First-principles data

Within PBEsol, monoclinic Sr-Ir-Al-Cd compound Sr2Ir2Al7Cd (P2/m) is found to have an elastic Debye temperature of 325.1 K.
Within r2SCAN, orthorhombic AgAu2Y3Cd2Mg (Amm2) (Amm2 order with 33% unlike pairs) is found to have a density of states within about 0.4 eV of the Fermi level of 0.643 states/eV per atom and an energy relative to the Amm2 order with 67% unlike pairs of 5.844 meV/atom.